First-principles data

Calculations on ReSTe (R3m) with PBE yield a DOS near E_F (about ±0.2 eV) of 0.748 states/eV per atom and an average Fermi velocity of 3.212 10⁵ m/s.
With PBEsol, we obtain for ordered AgTa0.5Nb0.5O3 (R3) ((0001) plane strained biaxially by +3%, remaining dimensions unchanged) a ΔE vs. the undeformed cell of 22.00 meV atom⁻¹ and an average in-plane normal stress (+ tensile, − compressive) of 9.070 GPa.
With PBE+D3(BJ), we obtain for AlBAs2 (P-3m1) a DOS near E_F (about ±0.2 eV) of 0.339 states/eV per atom.
With HSEsol, we obtain for ordered In0.5Ga0.5P0.5As0.5 (P3m1) a theoretical VBM–CBM gap of 1.05 eV.
Calculations on Ag3Cd intermetallic (Pnnm) (biaxially strained by -1% in the (100) plane) with PBE yield a DOS near E_F (about ±0.2 eV) of 0.281 states/eV per atom, a ΔE vs. the undeformed cell of 1.568 meV atom⁻¹ and an average in-plane normal stress (+ tensile, − compressive) of -1.260 GPa.
With revPBE, we obtain for zinc-blende SiGe (F-43m) (+3.38% shear strain between [110] and [001]) a ΔE vs. the undeformed cell of 5.301 meV atom⁻¹ and a shear component of the stress tensor of 2.261 GPa.
With r²SCAN+rVV10, we obtain for neodymium manganite (Pm-3m) (remark: not the ground state) a DOS near E_F (about ±0.2 eV) of 1.408 states/eV per atom, a spin polarization around the Fermi energy of 100 % and a max. atomic spin moment m_s of 3.418 μ_B. Experimentally, NdMnO3 (orthorhombic perovskite, Pnma) has an ordered moment of 4.1 μB (for Mn, 2 K, A-type antiferromagnetic Mn order, neutron powder diffraction).
Calculations on yttrium monoaluminate (R-3c) (under uniaxial strain of +0.5% in the [0001] direction) with PBEsol yield a theoretical smallest direct gap of 5.099 eV.
With LDA, we obtain for L12 NaPb3 (remark: doubtful) an average Fermi velocity of 6.210 10⁵ m/s.
With PBEsol, we obtain for a freestanding sheet of TiSSe (uniaxial strain of +2.4% in the sheet plane, transverse to the shortest primitive vector, no Poisson relaxation) an electron work function of 5.50 eV.
Calculations on ordered Ga0.5Al0.5BN2 (Cm) (biaxially strained by -3% in the (100) plane) with MACE-MPA-0 (machine-learned potential) yield a ΔE vs. the undeformed cell of 24.38 meV atom⁻¹ and an average in-plane normal stress (+ tensile, − compressive) of -16.20 GPa.
With MACE-MPA-0 (machine-learned potential), we obtain for ordered In0.4Ga0.2Al0.4P (Cm) a Debye temperature from elastic constants of 377.3 K.